Calculated properties

* CH₃OH(ads) → CH₃(ads) + OH(ads) on Rh(111): RPBE//rev-vdW-DF2 activation energy from the adsorbed reactant 1.99 eV, apparent activation barrier, referenced to the gas-phase reactant 1.96 eV
* gaseous MgMe(NH2), name: amido(methyl)magnesium: PBE0-D3(BJ)//ωB97X-D3(BJ) (remark: not checked against measurements; the ion is at best metastable) EA_ad 0.21 eV, anion VDE 0.65 eV
* SiFClBr + H channel of gas-phase SiHFClBr dissociation: B2GP-PLYP-D3(BJ)//ωB97X-D3(BJ) (remark: not checked against measurements) ΔE_diss(0 K) 3.86 eV
* gaseous CFCl⁻, doublet, anion of: chlorofluoromethylene: ωB97X-D3(BJ) Hirshfeld charge of the carbon atom -0.38 e, Hirshfeld charge of the fluorine atom -0.20 e, Hirshfeld charge of the chlorine atom -0.41 e, integrated spin density on the C atom (Hirshfeld partitioning) 0.81, integrated spin density on the F atom (Hirshfeld partitioning) 0.11, integrated spin density on the Cl atom (Hirshfeld partitioning) 0.08
* free-standing (101) slab of monoclinic (P21/c) HfO₂ with 7 cation layers, zero adsorbate coverage: r2SCAN+rVV10 (remark: not checked against measurements) ⟨d_bond⟩ in cation layer 1 from the surface (both faces averaged) 2.022 angstrom, ⟨d_bond⟩ in cation layer 2 from the surface (both faces averaged) 2.105 angstrom, ⟨d_bond⟩ in cation layer 3 from the surface (both faces averaged) 2.122 angstrom, ⟨d_bond⟩ in cation layer 4 from the surface (both faces averaged) 2.123 angstrom
* CaCu₂Sn₂ (C2/m), r2SCAN-relaxed structure, b < c < a: r2SCAN + Boltzmann transport with a constant mean free path (remark: not checked against measurements) three-axis-averaged transverse orbital Δρ/ρ(0) at Bℓ = 100 T nm (ℓ the mean free path) 1.2 %, three-axis-averaged transverse orbital Δρ/ρ(0) at Bℓ = 1000 T nm (ℓ the mean free path) 34 %, three-axis-averaged longitudinal orbital magnetoresistance at Bλ = 100 T·nm 0.46 %, three-axis-averaged longitudinal orbital magnetoresistance at Bλ = 1000 T·nm 14 %
* fcc Ir Σ7 (321)[1̄11] symmetrical tilt boundary containing Cu, most open Ir substitutional site, solute coverage 1/0.83 nm⁻²: r2SCAN (remark: this method missed its lab check) E_seg relative to a substitutional site in bulk Ir (negative if bound) -0.12 eV
* the gas-phase dissociative ionization e⁻ + TiF4(NHMe2) → TiF4 + HNMe2⁺ + 2 e⁻: B2GP-PLYP-D3(BJ)//ωB97X-D3(BJ) (remark: not checked against measurements) thermodynamic threshold (T = 0 K) 9.18 eV